compound	symmetry	system	functional	ionization potential [eV]
Li3PS4(100) slab	I-42m	11.2 Å thick film	PBE	5.79
In3PAsSb(100) slab	Imm2	10.9 Å thick film	HSE06	5.03